First-principles data

PBEsol + Boltzmann transport with a constant relaxation time run on HfNiGa in P-62m, hexagonal, structure optimized with r2SCAN (remark: the same calculation in r2SCAN missed its lab check on Hall coefficients for a constant mean free path; may not be converged; so anisotropic that a polycrystal's value can lie far from the mean; numerically unsure, as it hardly conducts in one direction) finished: ordinary weak-field Hall coefficient at 295 K (negative if electron-like) (field along a) = -0.355 ×10⁻¹⁰ m³/C, ordinary weak-field Hall coefficient at 295 K (negative if electron-like) (field along c) = 14.4 ×10⁻¹⁰ m³/C, ordinary weak-field Hall coefficient at 295 K (negative if electron-like) (averaged over directions) = 4.57 ×10⁻¹⁰ m³/C